At the DFT (PBEsol) level, the rhombohedral Ti2CSb (11-20) surface [#166] (t_film = 8.0 Å) shows a surface energy of 1.92 J/m2. At the SevenNet-0 (machine-learned potential) level, the (10-10) facet of hexagonal Y3RhAl3Sn2 intermetallic [#189] (t_film = 12.4 Å) shows a surface energy of 0.91 J/m2. According to r2SCAN meta-GGA, the (110) facet of tetragonal Ni3CuAl2 intermetallic [#123] (t_film = 6.1 Å) has a surface energy of 1.77 J/m2. At the HSE12s level, the (10-11) facet of rhombohedral Ir3Cu2 intermetallic [#166] (t_film = 9.2 Å) (remark: doubtful: it includes the strain energy of another functional's geometry) shows a surface energy of 2.55 J/m2. According to PET-MAD-S 1.6 (machine-learned potential), the monoclinic HgCu2GeS3Te (010) surface [#8] (t_film = 7.9 Å) has a surface energy of 0.37 J/m2. At the HSE06 hybrid DFT level, the (100) facet of tetragonal barium silver gallium germanide (BaAg2GaGe) [#129] (t_film = 6.8 Å) (remark: doubtful: it includes the strain energy of another functional's geometry) shows a surface energy of 0.73 J/m2. According to DFT (PBEsol), the (110) facet of tetragonal Ir3Ni intermetallic [#123] (t_film = 5.7 Å) has a surface energy of 3.18 J/m2. According to HSE06 hybrid DFT, the (010) facet of orthorhombic Fe3Al2 intermetallic [#43] (t_film = 9.2 Å) (remark: doubtful: it includes the strain energy of another functional's geometry) has a surface energy of 1.86 J/m2.